| crystal | theory | remark | result |
|---|---|---|---|
| glassy C₅₃H₁₉O₉Si₁₉ (2.348 g/cm3) | r2SCAN+rVV10 | a learned potential made the glass | Young's modulus 172.458 GPa; mean coordination 3.382; mean bond length 1.673 Å; formation energy -0.093 eV/atom; pressure 2.540 GPa |
| amorphous C67H33 at 2.654 g/cm³ | r2SCAN+rVV10 | a learned potential made the glass | Young's modulus 486.520 GPa; mean coordination 3.762; mean bond length 1.511 Å; formation energy 0.326 eV/atom; pressure 23.046 GPa |
| glassy B₅₉C₄₁ (1.864 g/cm3) | r2SCAN+rVV10 | a learned potential made the glass | Young's modulus 187.525 GPa; mean coordination 3.932; mean bond length 1.644 Å; formation energy 0.385 eV/atom; pressure -4.342 GPa |
| glassy C₀.₅₁H₀.₃₅Si₀.₁₄ (2.189 g/cm3) | r2SCAN+rVV10 | a learned potential made the glass | Young's modulus 156.014 GPa; mean bond length 1.704 Å; formation energy 0.224 eV/atom; pressure 7.706 GPa |
| glassy B₀.₇₄H₀.₁₈N₀.₀₈ (2.446 g/cm3) | r2SCAN+rVV10 | a learned potential made the glass | Young's modulus 348.298 GPa; mean coordination 5.711; mean bond length 1.740 Å; formation energy 0.040 eV/atom; pressure 14.245 GPa |
| glassy Si₀.₃₇C₀.₂₅N₀.₃₈ (2.584 g/cm3) | r2SCAN+rVV10 | a learned potential made the glass | Young's modulus 214.292 GPa; mean coordination 3.373; mean bond length 1.746 Å; formation energy -0.446 eV/atom; pressure -5.779 GPa |
| glassy B₇₃N₂₇ (2.450 g/cm3) | r2SCAN+rVV10 | a learned potential made the glass | Young's modulus 336.546 GPa; mean coordination 4.392; mean bond length 1.667 Å; formation energy -0.355 eV/atom; pressure -3.043 GPa |
| glassy C₀.₅₇H₀.₂₅Si₀.₁₈ (2.700 g/cm3) | r2SCAN+rVV10 | a learned potential made the glass | Young's modulus 274.592 GPa; mean bond length 1.727 Å; formation energy 0.358 eV/atom; pressure 14.491 GPa |